Within rev-vdW-DF2, an ordered monolayer of the phosphonic acid C6H7O3P (R-PO(OH)2 → RPO3* + H2, R = phenyl) on uncoated TiN(100) substrate (molecules packed at 3.2 per nm², 2 to a cell) is found to have an average number of molecule–surface bonds of 3 per molecule and an average O–Ti bond length (molecule–surface) of 2.01 Å.

Within r2SCAN, an O vacancy close to the o-Hf₀.₅Zr₀.₅O₂(100)/a-SiO₂ heterointerface (5.7 Å into the amorphous SiO2 from interface 1, at a site bonded to 2 Si, Fermi level at the VBM of orthorhombic Hf0.5Zr0.5O2, against O2 molecules) (remark: one site in one model; includes a wider rearrangement of the stack; not converged with the cell's size; not checked against measurements) is found to have a formation energy of the defect with charge q = +2 of 0.71 eV and a formation energy of the defect with charge q = +1 of 3.23 eV.

A Ga atom (bonded to 4 O; 3.43 Å from the defect) at interstitial H (charge +1; as a hydroxyl; nearest metals Zn at 2.5 Å, In at 2.7 Å, Ga at 3.2 Å, Ga at 3.4 Å and Zn at 3.5 Å) in low-density amorphous InGaZnO₄ (5.24 g/cm³) was studied in HSE06 on r²SCAN geometries (remark: such values missed their lab check; a learned potential made the glass), where its ⁷¹Ga quadrupole coupling C_Q (eQV_zz/h) equals 19.7 MHz.

decomposition of adsorbed CNH to adsorbed NH and adsorbed atomic carbon on Al/Ir-terminated IrAl(110) was studied in optB88-vdW//rev-vdW-DF2 (remark: the same calculation in rev-vdW-DF2 missed its lab check), where its E_a from the adsorbed reactant equals 2.02 eV.

Within r2SCAN, cation-deficient rocksalt AlN with 12.5% Zr and 4.17% compensating vacancies on the cation sublattice (zero pressure, one Al₄₀Zr₆N₄₈ SQS) (remark: the same calculation in HSE06 missed its lab check) is found to have a calculated energy gap (counting any defect levels) of 2.41 eV.

Si–N bond cleavage in Si(OH)₃-NHBH₂ (a cluster model of SiBN) by H₃PO₄ in aqueous solution (adduct-free direct pathway, 1 M etchant, 3 added explicit waters) was studied in ωB97M-V/C-PCM//B3LYP-D4 (remark: this method missed its lab check), where its complexation free energy at 25 °C (reactant complex minus separated reactants) equals 9.2 kJ/mol, its Gibbs free energy of the transition state (Si–O formation, Si–N cleavage) relative to the separated reactants at 25 °C equals 101.0 kJ/mol and its Gibbs free energy change from the separated reactants to the product complex at 25 °C equals -28.4 kJ/mol.

L1_2-ordered Al₃Li(111) with a single C adatom per supercell (lateral cell area of 111 Å²) was studied in r²SCAN + Boltzmann transport (remark: this method missed its lab check on pure metals), where its 1 - p (0 for a specular surface) equals 0.777, its (ρ_film − ρ_0)·t/2 for a thick film with two identical surfaces equals 11.25 μΩ cm nm, its cross section for diffuse scattering per defect equals 10.1 Å² and its increase in ρt over the clean surface, normalized to 1 defect per nm² equals 1.46 μΩ cm nm.

Within HSE06 ΔSCF, a Si atom (bonded to 4 O at 1.60 to 1.65 Å; 2.5 Å into the amorphous SiO2 from the Si0.5Ge0.5/SiO2 interface at the channel's lower face) in a stack of HfO₂/SiO₂ on strained Si₀.₅Ge₀.₅(001) with the in-plane lattice constant of Si (remark: atoms' shifts narrowly missed their lab check; one small model of the interface; the alloy is an ordered stand-in; the frozen core made Si's shifts 12% too large in test molecules; includes this model's interface dipole) is found to have a Si 2p binding energy shift relative to the average inside the Si₀.₅Ge₀.₅ layer of 3.12 eV.

Within LAK on r²SCAN geometries, a Zn atom (bonded to 4 O; 3.90 Å from the defect) at interstitial H (charge -1; as H on metal; nearest metals Zn at 1.7 Å, Zn at 1.7 Å, In at 2.7 Å, In at 3.0 Å and Zn at 3.0 Å) in amorphous In-Zn oxide (In:Zn = 1:5) (remark: such values missed their lab check; a learned potential made the glass; usually not the lowest form at this charge; the sign means little, as η is near 1) is found to have a ⁶⁷Zn quadrupolar coupling constant C_Q of 13.7 MHz.

Within r2SCAN, a Zn atom (bonded to 3 O; 3.65 Å from the defect) at interstitial H (charge +1; as a hydroxyl; nearest metals In at 2.6 Å, Zn at 2.7 Å, In at 2.7 Å, In at 2.7 Å and In at 2.8 Å) in amorphous phase of In-Ga-Zn-O with 2:1:2 cation stoichiometry (remark: not checked against measurements; a learned potential made the glass; without the cell's charged background, about 0.2 eV higher per unit of positive charge; with the core hole its sign may differ) is found to have an initial-state contribution to the Zn 1s binding energy shift from the average over Zn atoms in the defect-free film of 0.30 eV and a Zn 1s binding energy shift in the initial-state approximation, relative to the same atom without the defect of 0.05 eV.

gaseous TiCl3(NH3) (name: amminetrichlorotitanium) was studied in ωB97M-V//ωB97X-D3(BJ), where its energy change of the cation on relaxation from the neutral geometry equals -0.45 eV and its energy of the relaxed anion relative to the anion at the neutral geometry equals -0.60 eV.

The reaction MoF6 → MoF5* + F* at a full inhibitor layer of ethanol (bound by EtOH + OH* → C2H5O* + H2O; 5.4 per nm²) on non-crystalline Al₂O₃ with 7.2 surface OH groups per square nanometer (1.11 nm² supercell) was studied in r²SCAN+rVV10 (remark: not checked against measurements; one patch of a glass that a learned potential made; the slab has a lower form), where its apparent barrier (transition state vs. separated reactants) equals 0.18 eV, its E_TS − E_IS, with the adsorbed state as initial state (IS) equals 0.93 eV, its TS energy on the inhibited surface relative to that on the uninhibited surface, each at its best site equals 1.98 eV and its E(adsorbed products) − E(separated reactants) equals -0.21 eV.

Within rev-vdW-DF2//PBE0-D3(BJ), the gas-phase reaction Al(iPr-amd)(C2H5)2 → Al(C2H5)2 + iPr-amd (iPr-amd: N,N'-diisopropylacetamidinate) (remark: not checked against measurements) is found to have a molar reaction enthalpy at 298 K of 479.5 kJ/mol.

a shorted capacitor of tetragonal (P4mm) KNbO3 (001) between NbO2-ended SrNbO3(001) electrodes (17 cation planes thick, ending in KO, cubic perovskite SrNbO3 strained to fit the film, abrupt single-domain model, polarity named as it started, planes counted from the interface that the polarization points away from) was studied in r²SCAN+rVV10 (remark: not checked against measurements; the film lost most of its polarization as it relaxed), where its cation–anion polar displacement along the film normal in cation plane 13 equals -0.07 Å, its cation–anion polar displacement along the film normal in cation plane 14 equals -0.14 Å, its cation–anion polar displacement along the film normal in cation plane 15 equals -0.11 Å, its cation–anion polar displacement along the film normal in cation plane 16 equals -0.18 Å and its cation–anion polar displacement along the film normal in cation plane 17 equals -0.19 Å.

Within ωB97X-D3(BJ), gaseous LaH2(OH) (name: dihydrido(hydroxo)lanthanum) is found to have a central atom–ligand distance d(La–H) of 2.156 Å, a distance between La and O of 2.144 Å, a H-La-H bond angle of 114 ° and an angle between the La–H and La–O bonds of 112 °.

A (100)-oriented surface of moly disilicide (MoSi₂) [I4/mmm] (axes: 3.2 × 3.2 × 7.9 Å) was studied in rev-vdW-DF2 (remark: not checked against measurements), where its surface energy equals 2.84 J m-2.

a dangling-bond center As2O≡In• near the interface between HfO₂ and an In-terminated InAs(001) substrate (0.3 Å into the InAs from interface 1, the upper cation-terminated (001) face of InAs against HfO2, total charge 0, reaction: In• + HF → In-F + H) was studied in LC-ωPBE + transition-state theory with a kT/h prefactor (remark: one path at one site in one model; the released atom ends up bonded, not free; not checked against measurements), where its log10 of the backward rate constant in s⁻¹, including ZPE correction, at 125 °C equals 1.5 and its log10 of the backward rate constant in s⁻¹, including ZPE correction, at 400 °C equals 6.4.

Within HISS + transition-state theory with r²SCAN prefactors, vacant O site in amorphous In–Ga–Zn oxide (In:Ga:Zn = 5:1:6) (mean across samples) (remark: a learned potential made the glass; not checked against measurements) is found to have an activation energy for defect diffusion (charge +2, 100–400 °C) of 1.33 eV.

Within r2SCAN, a nearest-neighbor Si_Hf–Liᵢ pair in monoclinic hafnium(IV) oxide (charge -1, C1 symmetry, atom: the defect's Li, with 5 O, 1 Si and 4 Hf as neighbours) is found to have an ω_E (stiffest axis, all other atoms clamped) of 596 1/cm, a middle principal Einstein frequency of the atom with the rest of the lattice held fixed of 472 1/cm and an Einstein-oscillator wavenumber ν̃_E for one atom vibrating along its axis of smallest force constant in an otherwise rigid lattice of 443 1/cm.

cyclo[CH2CH2CH2CHCH] adsorbed on Si-terminated C49-TiSi2(021) (axes a < c < b) was studied in rev-vdW-DF2 (remark: this method missed its lab check), where its ΔE_ads (negative for stable adsorption) equals -1.25 eV and its formation energy referenced to gas-phase CH₄ and H₂ equals 3.56 eV.

Hf₀.₅Zr₀.₅O₂ in the polar orthorhombic phase (space group Pca2_1, No. 29) with uncompensated V_O on 6.25% of O sites (zero pressure, one Hf₁₆Zr₁₆O₆₀ SQS) was studied in PBEsol (remark: not checked against measurements), where its Hill average of the bulk modulus, K_H equals 194 GPa and its modulus of rigidity (Hill average) equals 102 GPa.

Tricarbonyl(trimethylenemethane)ruthenium adsorbed on a full inhibitor layer of butylphosphonic acid (bound by BuPO3H2 + OH* → PC4H10O3* + H2O; 3.4 per nm²) on amorphous TiO2 with 4.1 OH per nm² (1.46 nm² cell) was studied in HSE06-D3(BJ)//r²SCAN+rVV10 (remark: not checked against measurements; one patch of a glass that a learned potential made), where its molecular adsorption energy (negative if bound) equals -0.76 eV.

Within ωB97M-V/C-PCM//B3LYP-D4, the aqueous cleavage of the Si-O bond of Si(OSi(OH)3)F2-OSi(OH)3 (a cluster model of SiO2) by HF with H3O⁺ (associative mechanism, 3 additional explicit waters, preformed etchant complex at 1 mol/L) (remark: this method missed its lab check) is found to have a complexation free energy at 25 °C (reactant complex minus separated reactants) of 27.8 kJ/mol, a free energy of TS1 (Si–F formation with H transfer) relative to the isolated reactants at 25 °C of 53.8 kJ/mol, a ΔG for forming the first intermediate, an adduct, from the separate reactants at 25 °C of 35.2 kJ/mol, a Gibbs free energy of the second intermediate (adduct) relative to the separated reactants at 25 °C of 45.0 kJ/mol and a Gibbs free energy change from the separated reactants to the product complex at 25 °C of 22.4 kJ/mol.

A surface Cu atom (bonded to 9 Cu, and to Cl of the adsorbate; 0.1 Å above the adsorbate-free surface's top heavy atom; one of 3 alike) beside the adsorbed product of the step HfCl4 → HfCl3* + Cl* on pristine Cu(111) (coverage = 1.14/nm2) was studied in r²SCAN ΔSCF on r²SCAN+rVV10 geometries (remark: its lab check passed, but had no case like this; the product may have lower forms), where its Cu 2p3/2 core-level binding energy (CLBE, Fermi-level reference, aligned to one measured peak) equals 932.55 eV, its ΔBE(Cu 2p3/2) vs. the substrate peak equals -0.25 eV, its initial-state part of BE(Cu 2p3/2) − BE(substrate Cu 2p3/2) equals -0.36 eV and its Cu 2p3/2 XPS shift due to final-state effects, measured from the substrate's own peak equals 0.11 eV.